Computed values

Crystal; Symmetry; Method; Remark; E_f [eV per atom]
rhombohedral AuInTe2; R3m; BLYP; doubtful: it includes the strain energy of another functional's geometry; -0.29